PBEsol on r²SCAN geometries gives Sn on Zr's site in amorphous Cu50Zr50 (mean over sites) (remark: the same calculation in r2SCAN missed its lab check; a learned potential made the glass; only 1 site gave a value; sites were chosen for an easy hop of the host's atom) a ΔQ relative to Zr self-diffusion (ΔE_m − E_b, vacancy mechanism, E_b > 0 for attraction) of 0.25 eV.